Within DFT-r2SCAN, tetragonal Ti4ZnGe7 (I-4m2, #119) is found to have a colour CIELAB (L*) of 79, a colour CIELAB (a*) of -2, a colour CIELAB (b*) of 1 and a colour CIELAB (C*) of 2. Within r2SCAN+rVV10, rhombohedral TbBr (R-3m, #166) is found to have a mean Bader basin volume (Tb) of 26.9 Å³ and a mean Bader basin volume (Br) of 33.8 Å³. Within DFT-r2SCAN, tetragonal ScCo2Ge2 (I4/mmm, #139) is found to have a volume of 15 Å³/atom. trigonal PbUHfS6 (P-31c, #163) was studied in r2SCAN+rVV10, where its energy above hull equals 97 meV/atom, its cohesive energy equals 5.09 eV/atom, its density equals 5.92 g/cm³ and its formation energy with spin-orbit coupling equals -1.274 eV/atom. Within DFT-r2SCAN, orthorhombic GdYRh2Ga (Imm2, #44) is found to have an electrons per atom (filled shells, Rh 4d) of 8.4, a band centre from the Fermi level (filled shells, Rh 4d) of -2.55 eV, an electrons per atom (filled shells, Ga 4s) of 1.2, a band centre from the Fermi level (filled shells, Ga 4s) of -7.03 eV, an electrons per atom (filled shells, Ga 4p) of 2.2 and a band centre from the Fermi level (filled shells, Ga 4p) of -2.96 eV. tetragonal TiCo5Ga2 (I4/mmm, #139) was studied in DFT-r2SCAN, where its interband ε2 (0.5 eV) equals 33, its interband ε2 (0.75 eV) equals 29, its interband ε2 (1 eV) equals 37, its interband ε2 (1.25 eV) equals 32, its interband ε2 (1.5 eV) equals 31 and its interband ε2 (2 eV) equals 24. Within DFT-r2SCAN, orthorhombic FeIr6Ga5 (Immm, #71) is found to have a states at the Fermi level per eV per atom of its element (Fe 3d) of 1.06, a states at the Fermi level per eV per atom of its element (Ir 5d) of 0.46, a states at the Fermi level per eV per atom of its element (Ga 4s) of 0.035 and a states at the Fermi level per eV per atom of its element (Ga 4p) of 0.067. Within DFT-r2SCAN, monoclinic Hf2NiSb (P21/m, #11) is found to have a resistivity times mean free path along worst axis of 32.3 ×10⁻¹⁶ Ω m² and a spin polarisation of current of 0.0 %. Within DFT-r2SCAN, Mg4Ga5Sn (P4/mmm) is found to have an interband ε2 (3 eV) of 7.8 and an interband ε2 (5 eV) of 1.7. Within r2SCAN+U, trigonal CeU2O6 (P-3m1, #164) is found to have a site moments (Ce) of 0.59 μB and a site moments (U) of 1.47 μB. Within DFT-r2SCAN, orthorhombic K2PuF6 (Immm, #71) is found to have an electron density of states mass of 13 m_e, an effective density of conduction states at 300 K of 1.2e+21 per cm³, a distance to the next conduction band of its spin of 0.33 eV, a distance to the conduction bottom of the other spin of 0.92 eV, a hole mass of 24 m_e and a hole density of states mass of 11 m_e. Within r2SCAN+rVV10, orthorhombic CdBeTe2 (Pmc21, #26) is found to have a calculated least direct gap of 2.08 eV and a calculated band gap with spin-orbit coupling of 1.70 eV. trigonal CmCuZnAs2 (P3m1, #156) was studied in DFT-r2SCAN, where its formation energy equals -0.7 eV/atom. hexagonal Y3RhIrPtZn3 (P-6, #174) was studied in DFT-r2SCAN, where its volume equals 19 Å³/atom. Within DFT-r2SCAN, tetragonal LaCu9Si4 (I4/mcm, #140) is found to have a mean Bader charge (La) of 1.59 e, a mean Bader charge (Cu) of -0.14 e and a mean Bader charge (Si) of -0.09 e. tetragonal Sc6HfAl (P4/mmm, #123) was studied in DFT-r2SCAN, where its states at Fermi level with spin-orbit coupling equals 1.04 per eV per atom and its cohesive energy with spin-orbit coupling equals 4.25 eV/atom.